Simulation summary

## tetragonal (P42/nmc) Hf0.5Zr0.5O2 with Ca on 6.25% of the cation sites and compensating vacancies on 3.12% of the O sites, clamped to the polar phase's (001) plane at 0% biaxial strain, in its own lowest orientation, one quasi-random Hf15Zr15Ca2O62 cell
r2SCAN+rVV10 results
remark: not checked against measurements; the tetragonal cell is distorted, and is tetragonal only on average
min(apc, bpc, cpc): 5.045 Å
length of the middle pseudocubic axis: 5.090 Å
length of the longest pseudocubic cell edge: 5.257 Å

## Ti_4/ML-MoS₂ (ML = monolayer), lowest-energy flat-lying configuration
r2SCAN+rVV10 results
minimum Ti–Ti distance within the cluster: 2.73 Å
nearest-neighbour distance to surface S: 2.25 Å
net Bader charge of the cluster: 3.71 e
Σm_Hirshfeld over the cluster atoms (spin only): 2.9 μ_B
adhesion energy relative to the free cluster frozen in its supported geometry (positive = bound): 8.71 eV

## baddeleyite-type HfO₂, arsenic substituting for oxygen (As_O), O site in a shell of 3 Hf, mean radius 2.08 Å, charge states +5 and +4 with net moments of 0 μB and 1 μB respectively, the +4 state being metastable
r²SCAN results
remark: it has rearranged away from the named sites; one charge is never the lowest (negative U); such barriers missed their lab check, and real ones can be far lower
classical electron capture barrier at charge +5 from the configuration coordinate diagram: 1.75 eV
Marcus barrier height for electron trapping at the defect with charge +5: 0.19 eV

## o-Hf₀.₅Zr₀.₅O₂(100) on a-SiO₂, Hf atom (bonded to 6 O at 1.93 to 2.31 Å; 2.0 Å from the defect's centre; 1.4 Å into the orthorhombic Hf0.5Zr0.5O2 from the interface) at an O vacancy (charge 0; 1.8 Å into the orthorhombic Hf0.5Zr0.5O2 from the interface) in a stack
r2SCAN ΔSCF on HSE06 geometries results
remark: atoms' shifts narrowly missed their lab check; one small model of the interface; the alloy is an ordered stand-in; the frozen core made Hf's shifts 21% too large in test molecules
Hf 4f core-level shift relative to the same atom in the defect-free structure: -0.63 eV

## interstitial H in amorphous In-Ga-Zn-O with an In:Ga:Zn atomic ratio of 1:1:4, charge +1 (hydroxyl), O–Zn bond lengths 2.06 and 2.13 Å, O–In 2.17 Å, H to next O 1.56 Å
r²SCAN results
remark: a learned potential made the glass; this method's wavenumbers just missed their lab check
harmonic O-H stretching frequency: 2669 cm-1
d_O-H: 1.020 Å
q_Bader(H): 0.62 e

## Li–Lu pair (neutral atoms, isolated), lowest state identified, spin-unrestricted SCF
scalar-relativistic MP2 results
remark: unlike r2SCAN's
N↑ − N↓ at 0.125 Å separation: 4
N↑ − N↓ at 0.35 Å separation: 2

## (2×2)-O_hcp/Ru(0001) at θ_O = 0.25, C atom (bonded to H and 2 C; one of 4 alike) of intact adsorbed benzotriazole, θ = 0.99 nm⁻²
RPBE ΔSCF on r2SCAN+rVV10 geometries results
remark: its lab check passed, but had no case like this
C 1s core-level binding energy relative to EF (calibrated against one experimental peak): 283.93 eV

## nitrogen vacancy (V_N) in the vicinity of the Si₂N₂O/Si(001) interface, site in the amorphous Si₂N₂O film, 0.7 Å off interface 2, CN = 3 (Si)
HISS results
remark: one site in one model; a metastable level in HSE06; the defect moves or rebonds away from this site; the same calculation in HSE06 missed its lab check
(0/-1) charge transition level above the Si VBM: 1.37 eV

## amorphous In-Ga-Zn oxide (In:Ga:Zn = 1:3:6), O atom (bonded to 1 Ga and 2 Zn; 2.64 Å from the defect) at interstitial H (charge +1; as a hydroxyl; nearest metals Ga at 2.4 Å, Zn at 2.6 Å, Zn at 2.7 Å, Zn at 2.8 Å and Ga at 3.2 Å)
HSE06 on r2SCAN geometries results
remark: such values missed their lab check; a learned potential made the glass
¹⁷O C_Q: 4.22 MHz

## beta-Si₃N₄, boron-hydrogen pair (B_Si–Hᵢ), N↑ − N↓ equivalent to 0 μB at q = 0 and 1 μB at q = -1, higher-lying local minimum at q = -1
r²SCAN results
remark: it has rearranged away from the named sites; one charge is never the lowest (negative U); such energies were too low in their lab check
vertical photoionization energy for electron emission from charge state -1: 2.01 eV
vertical emission energy for recombination of a valence band hole with the defect in charge state -1: 2.98 eV

## H atom elimination from GaHI upon gas-phase electron capture to leave the GaI⁻ anion
PBE0-D3(BJ)//ωB97X-D3(BJ) results
remark: not checked against measurements
0 K thermochemical limit for the reaction: 0.50 eV

## rutile-type TiO₂ with 1 N and 1 F substituted on the O sublattice per 8-formula-unit cell, lowest-energy configuration found, relaxed to zero stress, space group Cm
r2SCAN+rVV10 results
remark: not checked against measurements
fraction of O character at the top of the valence band: 0.69
fraction of N character at the top of the valence band: 0.22
fraction of Ti character at the top of the valence band: 0.09
Ti contribution to the conduction band minimum: 0.95

## WSe₂ (2H polytype, P63/mmc) containing 5.0×10²⁰ As atoms per cm³ on 1.56% of its Se lattice sites, layered crystal in bulk form, neutral dopant superlattice, r2SCAN+rVV10 cell parameters of the undoped host, SOC excluded
TASK on r2SCAN+rVV10 geometries results
remark: the same calculation in HSE06 missed its lab check; the sampled k-points may miss some valleys
hole effective mass from the plasma frequency: 0.875 m0
bare free-carrier plasmon energy: 0.891 eV

## cubic BAs in F4̄3m, coherent twin boundary on (111), rotational twin, 2% biaxial compressive strain in-plane
r²SCAN results
remark: not checked against measurements
fault energy per unit area: -7.5 mJ/m²

## gaseous B(allyl)Cl2, name: (allyl)dichloroborane
binary-encounter-Bethe (BEB) theory on Hartree-Fock orbitals with an ωB97M-V threshold results
remark: not checked against measurements
kiz (Maxwellian, Te = 2 eV): 2.6e-16 m³/s
kiz (Maxwellian, Te = 3 eV): 2.3e-15 m³/s
kiz (Maxwellian, Te = 5 eV): 1.7e-14 m³/s
kiz (Maxwellian, Te = 10 eV): 9.5e-14 m³/s

## first transition state in the aqueous cleavage of the Si-O bond of SiH2(SiH3)-OH (a cluster model of silicon) by HF with H3O⁺, 3 further explicit waters, etchant at 1 mol/L, its parts already together, associative path; at this point: Si-F forms and 2 H transfers
ωB97M-V/SMD//B3LYP-D4 results
Si(central)–O(leaving) Wiberg index: 0.53
IAO-derived charge of the silicon center: 0.85 e
IAO atomic charge on the departing O atom: -0.82 e
Si-F WBO (bond being formed): 0.24